Within DFT-PBEsol, the band of the O-H stretch of OH bonded to Al and Hf (the lower in wavenumber of 2 such; one mode per cell) at the reacting site after the step O-H* + HfCl4 → O-HfCl3* + HCl on hydroxylated α-Al$_2$O$_3$(1$\bar{1}$02) surface with 4.1 terminal and 4.1 bridging OH groups per nm² (1.2 nm² supercell) (remark: such values missed their lab check in r2SCAN+rVV10; the product may have lower forms) is found to have a harmonic normal-mode frequency of 3540 cm-1.
Within HISS, a Ga dangling bond (backed by three N) with added SH near the interface of HfO2 on GaN(0001) (0.7 Å deep in GaN, interface 1, Ga-face (0001) GaN/HfO$_2$) (remark: one site in one model; the site was built around H, so may be tight; a lower structure may be missing; the passivant also bonds to other atoms; its depth differs with its charge; not checked against measurements) is found to have a free-radical SH binding energy (positive for binding), total charge 0 unchanged of 3.53 eV, a SH dissociation energy to the free SH radical, Fermi level at the valence-band edge of GaN of 2.87 eV, an E$_{bind}$ (gas-phase SH radical reference, >0 = bound), E$_F$ at midgap of GaN of 2.21 eV and an E$_b$ (positive = bound) vs. free SH radical, E$_F$ = E$_{CBM}$ of GaN of 3.32 eV.
Within LAK on r2SCAN geometries, SiGe (F-43m) with Be on 1.56% of the Ge sites (3.7×10²⁰ cm⁻³) (ordered alloy, periodic array of neutral dopants, at the undoped r2SCAN lattice, no spin-orbit coupling) (remark: not checked against measurements) is found to have a conduction band energy at the L point with respect to the CBM in the pristine host of 0.451 eV and a doping shift ΔE$_L$ − ΔE$_c$ of the CB valley at L relative to the band edge of -0.005 eV.
Within transition-state theory with Eckart tunneling on ωB97M-V//ωB97X-D3(BJ), the gas-phase formation of SiCl(CH$_3$)$_3$ and Al(CH$_3$)$_2$Cl from SiCl$_2$(CH$_3$)$_2$ and Al(CH$_3$)$_3$ via ligand exchange (remark: not checked against measurements) is found to have a common logarithm of the high-pressure limiting rate coefficient in cm³ molecule⁻¹ s⁻¹ at 100 °C of -28.4, a common logarithm of the high-pressure limiting rate coefficient in cm³ molecule⁻¹ s⁻¹ at 200 °C of -25.7, a common logarithm of the high-pressure limiting rate coefficient in cm³ molecule⁻¹ s⁻¹ at 300 °C of -23.9 and a common logarithm of the high-pressure limiting rate coefficient in cm³ molecule⁻¹ s⁻¹ at 400 °C of -22.6.
Within harmonic transition-state theory on rev-vdW-DF2, the reaction Mo(CH2CHCH2)Cp(CO)2* + O* → Mo(CH2CHCH2)(CO)2* + cyclo[CH(O)CHCHCHCH]* on Mo(321) precovered with 10.8 O per nm² (1.67 nm² cell) (remark: this method missed its lab check on clean surfaces' barriers; an adsorbed state may be short-lived; it may split as it lands; the barrier may be far too high, as the path may not begin at the reactant's lowest pose; only an estimate, as no saddle converged; may be too fast, as any rise to the separated fragments isn't counted) is found to have a log10 of the forward reaction rate per site in s⁻¹ at unit coverages and 200 °C of -20.6, a log10 of the forward reaction rate per site in s⁻¹ at unit coverages and 300 °C of -15.2 and a log10 of the forward reaction rate per site in s⁻¹ at unit coverages and 400 °C of -11.3.
a shorted capacitor of wurtzite Al0.67Sc0.33N (0001) between Mo(110) electrodes (8 cation planes thick, ordered alloy with zigzag chains of the rarer cation, bcc Mo strained to fit the film, abrupt single-domain model, with 1 N removed and 1 O added for each outermost cation at its top interface, polarized away from the top interface) was studied in LDA on r2SCAN+rVV10 geometries (remark: not checked against measurements), where its electron barrier shift ΔΦ$_e$ at the upper interface (nonstoichiometric minus stoichiometric) equals -0.07 eV.
Within LAK on r2SCAN geometries, an O atom (bonded to 3 In and 1 Zn; 2.69 Å from the defect) at interstitial H (charge +1; as a hydroxyl; nearest metals In at 2.6 Å, In at 2.6 Å, In at 2.7 Å, Zn at 2.8 Å and Zn at 2.9 Å) in In-Zn-O in the amorphous phase (In:Zn at. ratio 2:1) (remark: such values missed their lab check; a learned potential made the glass) is found to have a ¹⁷O C_Q of 2.60 MHz.
The reaction O-H* + O-Ti(C5Me5)(OMe)2* → (O)2Ti(C5Me5)(OMe)* + MeOH (later ligand exchange; following O-H* + Ti(C5Me5)(OMe)3 → O-Ti(C5Me5)(OMe)2* + MeOH; the grafted Ti is bonded to one O of the surface) on hydroxylated (001) surface of anatase TiO$_2$, bearing 4.7 terminal OH groups per square nanometre (surface cell area 1.28 nm²) was studied in RPBE//r2SCAN+rVV10 (remark: not checked against measurements), where its reaction energy to the separated products equals 0.06 eV, its energy change of reaction to the separated products at the most favorable site identified equals -0.06 eV, its energy change of reaction up to the adsorbed products equals 0.45 eV and its product desorption energy equals -0.39 eV.
an interstitial Ti impurity in hydrogenated silicon carbonitride dielectric (amorphous SiCN:H, [H] = 21 at.%) (charge state +1, E$_F$ at midgap, averaged over the lowest-energy site of each cell) was studied in HSE06 on r2SCAN geometries (remark: not checked against measurements; the glass is a bond-switching model; the guest binds to a flaw of the glass in some cells), where its solution energy (atomic Ti reference) equals -5.94 eV.
K on Ga's site in beta-Ga2O3 [C2/m] (charge +2, spin 2, on the Ga site with 4 O at a mean 1.84 Å, about C1 symmetry, nucleus: K with 5 O at 2.23 to 3.12 Å, part of the defect, 2.23 Å from the atom with the most spin) was studied in PBEsol on HSE06 geometries (remark: a lower, rearranged state exists; the ground state is unsure; the isotropic part lacks core polarization), where its ³⁹K isotropic hyperfine parameter a equals 6.18 MHz and its anisotropic ³⁹K hyperfine constant b (A∥ = a + 2b) equals -1.39 MHz.
Within DD-r2SCAN, a Mn atom occupying a Ga lattice site next to a S atom occupying a N lattice site (MnGa–SN) in gallium nitride (spin magnetic moments of 3 and 4 μB in charge states +2 and +1, respectively) (remark: the pair isn't bound at some charges) is found to have a (2+/1+) thermodynamic transition level above the valence band edge of 0.47 eV and a (2+/1+) thermodynamic transition level below the conduction band edge of 3.22 eV.
The 102 O atoms in amorphous In-Ga-Zn oxide (In:Ga:Zn = 1:4:1) (defect-free, quenched sample 6) was studied in DFT-r2SCAN (remark: not checked against measurements; a learned potential made the glass), where its SD over atoms of the O 1s chemical shift (initial state) equals 0.37 eV, its minimum initial-state O 1s binding energy shift relative to the mean equals -1.10 eV and its max. initial-state O 1s BE shift (vs. the mean of these O atoms) equals 0.88 eV.